Computed values

When an O atom (bonded to 2 Ga and 2 Zn; 3.04 Å from the defect) at an O vacancy holding one H (charge -1; as H on metal; the missing O was bonded to 1 In, 1 Ga and 2 Zn; nearest metals Ga at 1.5 Å, Zn at 1.9 Å, Zn at 2.6 Å, In at 2.7 Å and Ga at 3.6 Å) in amorphous InGaZnO_x (In/Ga/Zn molar ratio 1/3/2) is calculated with DFT-r2SCAN (remark: such values missed their lab check; a learned potential made the glass; it may ionize in a larger cell; metals trap two of the electrons, and in HSE06 such forms are almost never as stable as charge +1), the ¹⁷O quadrupolar coupling constant C_Q is -1.95 MHz and the quadrupolar asymmetry parameter ηQ is 0.79.
When the gas-phase dissociation ZnMePh⁺ → ZnMe⁺ + Ph is calculated with ωB97M-V//ωB97X-D3(BJ) (remark: not checked against measurements), the reaction energy for dissociation at 0 K is 2.22 eV.
We ran DFT-HSE06 on a complex of a substitutional nitrogen impurity at the oxygen site and an oxygen monovacancy in m-zirconia (energetically preferred configuration in each charge state) (remark: the supercell may bias an open shell's anisotropy; not checked against measurements) and found that its biaxial strain coefficient of the formation energy, (001) plane, tensile strain positive, charge state q = 0 is -1 meV/% and its formation energy change per unit tensile strain under [100] uniaxial stress, defect charge 0 is -8 meV/%.
We ran r2SCAN+rVV10 with HSE06 band edges on a substitutional gadolinium impurity at the germanium site in rhombohedral germanium telluride (Δμi = 0 for all elements, relative to the elemental phases) (remark: the guest's 4f shell is frozen; not checked against measurements) and found that its defect formation energy at mid-gap is -2.99 eV and its energetically most favorable charge state, Fermi level halfway between VBM and CBM is 1 e.
When La-doped, O-deficient tetragonal HfO2 (P42/nmc) with La on 12.5% of cation sites and compensating vacancies on 3.12% of O sites (in-plane cell vectors of the polar phase's (111) plane scaled by +2% biaxial strain, own orientation of lowest energy, one special quasi-random Hf28La4O62 cell) is calculated with DFT-r2SCAN (remark: the same calculation in r2SCAN+rVV10 missed its lab check; the tetragonal cell is distorted, and is tetragonal only on average), the mean static relative permittivity at constant strain is 26.2, the strain-clamped static relative permittivity normal to the film, c axis at about 55° to the normal is 23.5, the smallest principal static relative permittivity, strain-clamped is 23.3, the intermediate principal static dielectric constant (strain-clamped) is 25.1 and the highest principal static relative permittivity at constant strain is 30.2.
When rutile TiO2 with 1 Al for Ti and 1 P for Ti in 8 formula units (lowest arrangement found, stress-free, space group P1, the ideal rutile cell's axes a ≤ b, single domain at 0 K and fixed strain) is calculated with r2SCAN+rVV10 with PBEsol's Born charges and ε∞ (remark: this method missed its lab check; the cell is polar, so this may be a frozen ferroelectric's response; undoped rutile TiO2 comes out much too soft), the dielectric constant along c between fields of ±1 MV/cm is 47.9, the field-induced polarization at 1 MV/cm along c (stiffer field polarity) is 3.98 μC/cm2, the stored energy density at 1 MV/cm along c (stiffer field polarity) is 1.96 J/cm³, the P_ind (1 MV/cm, c axis, softer polarity) is 4.33 μC/cm2 and the ESD at 1 MV/cm (along c, softer polarity) is 2.18 J/cm³.
We ran PBEsol on HSE06 geometries on B on Si's site next to interstitial Si in diamond cubic Si in Fd-3m (charge 0, spin 1/2, about Cs symmetry) (remark: this charge is never the stable one) and found that its sum of B atomic spin populations is 0.26 electrons and its sum of Si atomic spin populations is 0.74 electrons.
When the reaction O-H* + HfCp2Cl2 → O-Hf(C5H5)Cl2* + CpH (HfCp2Cl2 = dichlorobis(cyclopentadienyl)hafnium) on O-terminated TiN(111) with 1 ML O on the sites of the next N layer and H on 1/3 of the O atoms (supercell area of 0.93 nm²) is calculated with r2SCAN+rVV10 (remark: not checked against measurements), the ΔE_rxn (separated reactants → adsorbed products) is -1.32 eV, the ΔE_rxn (separated reactants → separated products) is -0.89 eV and the desorption energy E_des of the gas-phase product is 0.44 eV.
When the etch step HBr(g) → Br (on 4 Cu) + H (on 2 Cu) (HBr breaking its H-Br bond) on clean Cu(100) (cell area 1.01 nm²) is calculated with RPBE//r2SCAN+rVV10 (remark: not checked against measurements), the energy of the product relative to the separated reactants is -1.08 eV.
We ran ωB97M-V//ωB97X-D3(BJ) on gaseous CF3Br (name: bromotrifluoromethane) and found that its proportion of C 2p character in the extra electron's orbital in the optimised anion structure is 27 %, its proportion of C 2s character in the extra electron's orbital in the optimised anion structure is 24 %, its proportion of Br 4p character in the extra electron's orbital in the optimised anion structure is 21 %, its proportion of F 2p character in the extra electron's orbital in the optimised anion structure is 20 %, its fraction of the relaxed anion's excess-electron orbital outside the occupied free-atom shells is 7 % and its r.m.s. radius of the attached electron's orbital in the geometry-optimised anion is 1.7 angstrom.
When the twin boundary on (323) in C11b WSi2 is calculated with PBEsol+SOC + Landauer transport (remark: the same calculation in r2SCAN missed its lab check on pure metals' clean boundaries; sensitive to the cell, as the crystal has few channels), the specific resistance is 13.8 fΩ m², the average electron reflection coefficient is 66.7 % and the areal Landauer conductance is 0.04839 ×10¹⁵ S/m².
We ran TASK on an O vacancy near the interface of the (001) face of monoclinic HfO2 on amorphous SiO2 (distance to interface 2 = 0.6 Å, in a-SiO2, nearest neighbors 1 × Hf, 1 × Si) (remark: one site in one model; not converged with the cell's size; the same calculation in HSE06 missed its lab check) and found that its U_eff (q = +1) is -1.06 eV.
When an O atom (bonded to 1 In and 2 Ga; 2.87 Å from the defect) at interstitial H (charge -1; as H on metal; nearest metals Ga at 1.8 Å, In at 2.0 Å, In at 2.7 Å, In at 3.1 Å and In at 3.4 Å) in amorphous ternary oxide containing indium and gallium in a mole ratio of 1 to 1 is calculated with DFT-r2SCAN (remark: such values missed their lab check; a learned potential made the glass; usually not the lowest form at this charge; includes a lasting rearrangement of the glass), the ¹⁷O quadrupolar coupling constant C_Q is 5.03 MHz and the quadrupolar asymmetry parameter ηQ is 0.57.
When the vapor-phase conversion of SiHCl3 and BH3 into SiH2Cl2 and BH2Cl by exchange of ligands is calculated with r2SCAN-D4//ωB97X-D3(BJ) (remark: not checked against measurements), the ΔH‡(298 K) relative to separated reactants on the singlet surface is 35.0 kJ/mol.
When gaseous WMe5⁻ (anion of: pentamethyltungsten) is calculated with ωB97M-V//ωB97X-D3(BJ), the spin degeneracy of the electronic ground state is 3.
When the Ge-H cleavage reaction between F⁻(aq) and the Ge(SiH3)(OH)2-H cluster model of SiGe (3 additional explicit water molecules, 1 M etchant, associative pathway, not the lowest path found) is calculated with DLPNO-CCSD(T)/CBS//B3LYP-D4 plus ωB97M-V/SMD solvation (remark: this method missed its lab check; ωB97M-V's barriers for Ge and SiGe are far above those from measured etch rates), the maximum Gibbs energy rise from the reactants or any minimum to a later transition state at 25 °C is 158.8 kJ/mol.